{"formula": "tetragonal Ca1 Ga3 Pd1", "sg": "I4mm", "xc": "DFT (r2SCAN)", "field gradient Vzz (Ca) [×10²¹ V/m²]": 1.92, "field gradient's asymmetry (Ca)": 0.00, "quadrupole coupling size (Ca) [MHz]": 1.89, "highest NQR line (Ca) [MHz]": 0.406, "field gradient Vzz (Pd) [×10²¹ V/m²]": -2.66, "field gradient's asymmetry (Pd)": 0.00}
{"formula": "Ag2Zn", "sg": "I4/mmm", "xc": "DFT (r2SCAN)", "plasma frequency [eV]": 8.92, "rms Fermi velocity [×10⁵ m/s]": 13.2, "resistivity times mean free path [×10⁻¹⁶ Ω m²]": 8.58, "lowest plasma frequency [eV]": 8.89, "highest plasma frequency [eV]": 8.98, "resistivity times mean free path along best axis [×10⁻¹⁶ Ω m²]": 8.27}